Simulation summary

* a single Mo adatom on Co(0001) with Zr in a quarter of its top layer: RPBE (remark: functionals disagree on its spin; the added element's arrangement is assumed) distance to the nearest Co atom (at its lowest site) 2.26 Å, height above the clean surface's outermost atom (at its lowest site) 1.14 Å, Bader charge (at its lowest site) -0.10 e, magnitude of its Hirshfeld spin moment (at its lowest site) 0.44 μB